Q: What does optPBE-vdW give for SnSb₄Se₇ in P2₁/m, No. 11?
A: The calculated largest spacing between adjacent energy levels near the Fermi level is 0.326 eV and the calculated E_gap (HOMO-LUMO) is 0.326 eV.

Task: estimate the evGW0@r2SCAN result for Y3Sc4AlN8 in P2.
Answer: calculated largest spacing between adjacent energy levels near the Fermi level 0.784 eV and calculated E_gap (HOMO-LUMO) 0.784 eV

Q: What does DFT-r2SCAN give for an In substitutional on Zn in ordered Zn₀.₅Cd₀.₅Te in R3m, No. 160 (1/7 substitution)?
A: The calculated largest spacing between adjacent energy levels near the Fermi level is 0.845 eV and the calculated E_gap (HOMO-LUMO) is 0.000 eV.

Q: What does DFT-HSE06 give for an Al substitutional on Sb (site 2 of 2) in hexagonal GeSb₄Te₇ in P-3m1, No. 164 (1/16 substitution)?
A: The calculated largest spacing between adjacent energy levels near the Fermi level is 0.680 eV and the calculated E_gap (HOMO-LUMO) is 0.680 eV.
Measurements on GeSb4Te7 (amorphous) find an optical gap of 0.5 eV (film, optical transmission).

Q: What does DD-RSH-CAM give for neutral antisite S on the Se sublattice (site 2 of 2) in ordered CdS₀.₂₅Se₀.₇₅ in Pmm2, No. 25 (supercell of 32 atoms)?
A: The calculated largest spacing between adjacent energy levels near the Fermi level is 1.991 eV and the calculated E_gap (HOMO-LUMO) is 1.991 eV.

Q: What does optB88-vdW give for a Sb substitutional on P in LaPS in Pnma, No. 62 (1/8 substitution)?
A: The calculated largest spacing between adjacent energy levels near the Fermi level is 0.324 eV and the calculated E_gap (HOMO-LUMO) is 0.324 eV.

Task: estimate the DFT-r2SCAN result for Hg substituting for Al in AlSCl in P21/m (1 in 8).
Answer: calculated largest spacing between adjacent energy levels near the Fermi level 2.911 eV and calculated E_gap (HOMO-LUMO) 0.309 eV

Q: What does DFT-HSE06 give for ordered Mg₀.₂₅Cd₀.₅Hg₀.₂₅Te in I-42m, No. 121?
A: The calculated largest spacing between adjacent energy levels near the Fermi level is 1.532 eV and the calculated E_gap (HOMO-LUMO) is 1.532 eV.

Task: estimate the DD-RSH-CAM result for Ge₃P₄ in P-43m, No. 215.
Answer: calculated largest spacing between adjacent energy levels near the Fermi level 0.778 eV and calculated E_gap (HOMO-LUMO) 0.778 eV

Task: estimate the DFT-HSE06 result for Zr₂FePtSb₂ in I-42d, No. 122.
Answer: calculated largest spacing between adjacent energy levels near the Fermi level 1.540 eV and calculated E_gap (HOMO-LUMO) 1.540 eV

Task: estimate the DFT-HSE06 result for a neutral vacant Zn site in YRhZn₄ in F-43m, No. 216 (supercell of 24 atoms).
Answer: calculated largest spacing between adjacent energy levels near the Fermi level 0.387 eV and calculated E_gap (HOMO-LUMO) 0.000 eV

Q: What does DFT-r2SCAN give for a Co substitutional on Si in stannite-type Cu₂ZnSiTe₄ (1/4 substitution) (remark: doubtful: the moment doesn't fit the electron count, so bands are partly filled on this k-mesh)?
A: The calculated largest spacing between adjacent energy levels near the Fermi level is 0.225 eV and the calculated E_gap (HOMO-LUMO) is 0.000 eV.
When undoped Cu2ZnSiTe4 (stannite, I-42m) is measured, the band gap is 1.47 eV (300 K, direct).

Task: estimate the HSE12s result for antifluorite Mg₂Ge in Fm-3m, No. 225.
Answer: calculated largest spacing between adjacent energy levels near the Fermi level 0.444 eV and calculated E_gap (HOMO-LUMO) 0.444 eV
Measurements on it find a band gap of 0.57 eV (CaF2 type, indirect, optical).

Q: What does DFT (LDA) give for an In substitutional on Al (site 3 of 4) in ordered Ga₀.₂Al₀.₈P₀.₄As₀.₆ in Cm, No. 8 (1/12 substitution)?
A: The calculated largest spacing between adjacent energy levels near the Fermi level is 1.383 eV and the calculated E_gap (HOMO-LUMO) is 1.383 eV.

Task: estimate the r2SCANh result for Cd₂Sn₃ZnO₆ in Cm, No. 8.
Answer: calculated largest spacing between adjacent energy levels near the Fermi level 0.669 eV and calculated E_gap (HOMO-LUMO) 0.537 eV

Task: estimate the SCAN result for Zn substituting for B in GaAl2BP4 in P3m1 (1 in 4).
Answer: calculated largest spacing between adjacent energy levels near the Fermi level 0.721 eV and calculated E_gap (HOMO-LUMO) 0.000 eV